DFT results

Q: What does r2SCAN give for Pb4ZnSnHg2Te8 (space group C2/m)?
A: The D_calc is 8.056 g cm⁻³, the mean nearest-neighbour (NN) spacing is 3.083 angstrom, the a-axis length is 15.44 angstrom, the b-axis length is 8.894 angstrom, the c is 8.917 angstrom and the ∠(a, c) of the conventional cell is 125.0 deg.

Q: What does PBEsol give for Mn₂Ge(101̄0) (space group P6₃/mmc) (7.1 Å film)?
A: The workfunction is 4.13 eV.